Crystal  Space group  System  Method  Result
B2 ruthenium monoaluminide  -  -1% biaxial strain in the (111) plane  PBE  density of states within about 0.2 eV of the Fermi level 0.766 states/eV per atom; mean Fermi velocity 5.706 10⁵ m/s
BaPbTi<sub>2</sub>O<sub>6</sub>  Imm2, no. 44  -1.5% biaxial strain in the (001) plane  PBE0  calculated band gap 4.41 eV